Relaxed structures from a DFT study of the etch step (*Si)SiH3 → *SiH + SiH2(g) (SiH2 leaving; once the site has reacted with 2 H2) on Si(110), with one H on each top Si atom

They can include metastable forms, forms that only their symmetry keeps from distorting, and reference structures, such as a clean host or a free molecule. Many lattices were held, and may come from another functional. Learned potentials proposed many of the starting structures, and made any amorphous part.

A slab (26 H and 59 Si atoms), relaxed in r2SCAN+rVV10 with the first 24 atoms held:
85
Lattice="11.531 0 0 0 10.8715 0 0 0 22.5" pbc="T T F"
H 0 0.874 6
H 3.844 0.874 6
H 7.687 0.874 6
H 1.922 3.203 6
H 5.766 3.203 6
H 9.609 3.203 6
H 0 6.31 6
H 3.844 6.31 6
H 7.687 6.31 6
H 1.922 8.639 6
H 5.766 8.639 6
H 9.609 8.639 6
Si 0 0 7.214
Si 3.844 0 7.214
Si 7.687 0 7.214
Si 1.922 4.077 7.214
Si 5.766 4.077 7.214
Si 9.609 4.077 7.214
Si 0 5.436 7.214
Si 3.844 5.436 7.214
Si 7.687 5.436 7.214
Si 1.922 9.513 7.214
Si 5.766 9.513 7.214
Si 9.609 9.513 7.214
Si 0 1.366 9.122
Si 3.845 1.359 9.126
Si 7.686 1.359 9.125
Si 1.924 2.72 9.126
Si 5.766 2.719 9.126
Si 9.607 2.719 9.125
Si 0 6.794 9.124
Si 3.844 6.793 9.134
Si 7.687 6.794 9.134
Si 5.765 8.149 9.124
Si 1.921 8.151 9.125
Si 9.61 8.151 9.124
Si 0 0.007 11.035
Si 1.924 4.084 11.039
Si 5.765 4.083 11.04
Si 9.608 4.084 11.038
Si 0 5.44 11.043
Si 1.915 9.514 11.037
Si 5.765 9.501 11.044
Si 9.617 9.513 11.037
Si 3.842 10.858 11.033
Si 7.688 10.857 11.031
Si 3.844 5.44 11.061
Si 7.687 5.439 11.059
Si 3.84 1.342 12.946
Si 7.693 1.34 12.943
Si 0.001 1.379 12.942
Si 1.935 2.718 12.946
Si 5.768 2.675 12.916
Si 9.598 2.716 12.944
Si 3.84 6.802 12.983
Si 7.69 6.801 12.981
Si 11.529 6.797 12.963
Si 1.917 8.165 12.96
Si 5.765 8.154 12.975
Si 9.612 8.165 12.961
H 5.77 3.509 14.152
Si 0 0.027 14.849
Si 11.528 5.396 14.847
Si 1.904 4.063 14.861
Si 9.623 4.061 14.859
Si 1.907 9.544 14.865
Si 5.766 9.528 14.876
Si 9.623 9.547 14.865
Si 3.842 10.866 14.868
Si 7.689 10.868 14.866
Si 3.609 5.638 15.013
Si 7.925 5.643 15.013
H 4.857 5.023 15.506
H 6.675 5.052 15.532
H 3.188 6.646 16.026
H 8.372 6.655 16.012
H -0.001 0.896 16.065
H 3.844 0.887 16.067
H 7.685 0.891 16.064
H 1.89 3.198 16.08
H 9.643 3.196 16.078
H 0 6.251 16.074
H 5.768 8.649 16.085
H 1.87 8.698 16.093
H 9.659 8.705 16.097
